First-principles data

At the r2SCAN meta-GGA level, Sc8Te [I4/mmm, no. 139] shows a formation energy from the elements of -0.17 eV/atom.

At the r2SCAN meta-GGA level, Mn2Pd8Pt [C2/m, no. 12] shows a formation energy from the elements of -0.26 eV/atom.

At the r²SCAN+rVV10 level, Na2CeSb2Se6 [C2/m, no. 12] shows a formation energy from the elements of -1.02 eV/atom.

According to r2SCAN meta-GGA, Sr2Mn2Ni15 [R-3m, no. 166] has a formation energy from the elements of -0.04 eV/atom.